Q: What does LDA on r2SCAN geometries give for the γ-line for a rigid shift of 1/2[1-11] on the (110) plane of Al1 Rh1 (Pm-3m, no. 221) (normal strain of +3% across the plane (positive = tensile), σ⊥ held at the resulting value and its work included) (remark: not checked against measurements)?
A: The generalized stacking fault energy (GSFE) at the end of the slip path, relaxed only normal to the fault plane is 987 mJ/m².